Calculated properties

compound & symmetry & system & theory & remark & result \\
\hline
RuCo3 & R-3m & - & r²SCAN & - & DOS near EF (about ±0.2 eV) 0.801 states/eV per atom; mean magnitude of the group velocity on the Fermi surface 3.989 10⁵ m/s; spin polarisation near the Fermi level -29.63 %; largest local magnetic moment (spin contribution) 2.020 μB \\
InRhTe2 & R-3m & on the lattice of AuRhTe2 & PBEsol & - & DOS near EF (about ±0.2 eV) 0.424 states/eV per atom; mean magnitude of the group velocity on the Fermi surface 5.704 10⁵ m/s; polarization-averaged intraband plasma energy 4.117 eV; Drude ħω_p (ab-plane component) 4.532 eV; intraband plasma frequency ωp (E ∥ c) 3.126 eV; bulk resistivity × MFP, directional mean 19.88 10⁻¹⁶ Ω m² \\
Sb2Al3As5 & I-4m2 & at 3 GPa & r²SCAN & - & DOS near EF (about ±0.2 eV) 0.153 states/eV per atom \\
tetragonal Ti3Zn2Ga & P4/mmm, No. 123 & +1.5% biaxial strain in the (001) plane, other dimensions held & r2SCAN+SOC & - & DOS near EF (about ±0.2 eV) 0.927 states/eV per atom; energy difference ΔE with respect to the unstrained lattice 5.452 meV atom⁻¹; direction-averaged in-plane stress σip (positive for tension) 3.582 GPa \\
LaRu2SiAs & I4mm & +1% biaxial strain in the (001) plane, other dimensions held & MS-B86bl & - & DOS near EF (about ±0.2 eV) 0.419 states/eV per atom; energy difference ΔE with respect to the unstrained lattice 4.059 meV atom⁻¹; direction-averaged in-plane stress σip (positive for tension) 3.635 GPa \\
monoclinic Pb5C2Ge3 & Cm, No. 8 & - & r2SCAN+rVV10 & - & DOS near EF (about ±0.2 eV) 0.126 states/eV per atom \\
orthorhombic ZrSi2CGe2 & Imm2, No. 44 & - & PBEsol & doubtful & DOS near EF (about ±0.2 eV) 0.382 states/eV per atom \\
hexagonal SrRu3Ga2 & P6/mmm, No. 191 & - & AM05 & - & DOS near EF (about ±0.2 eV) 1.077 states/eV per atom; spin polarisation near the Fermi level -13.72 %; largest local magnetic moment (spin contribution) 0.671 μB \\
tetragonal WPt2Ni & I4/mmm, No. 139 & - & PBEsol & - & DOS near EF (about ±0.2 eV) 0.688 states/eV per atom; mean magnitude of the group velocity on the Fermi surface 3.488 10⁵ m/s; Hill-averaged shear modulus GH 129.4 GPa; Young's modulus E in the Hill approximation 340.5 GPa; stiffness matrix element C11 403.4 GPa; stiffness matrix element C12 266.2 GPa \\
HfMnAu4 & P4/mmm & at 4 GPa & rSCAN & - & DOS near EF (about ±0.2 eV) 0.351 states/eV per atom; spin polarisation near the Fermi level 15.04 %; largest local magnetic moment (spin contribution) 4.156 μB \\
trigonal Ga3PSb2 & P3m1, No. 156 & - & mBEEF & - & DOS near EF (about ±0.2 eV) 0.028 states/eV per atom \\
SrAg4Sb2 & R-3m & +2% uniaxial strain along [11-20] & SCAN+rVV10 & - & DOS near EF (about ±0.2 eV) 0.130 states/eV per atom \\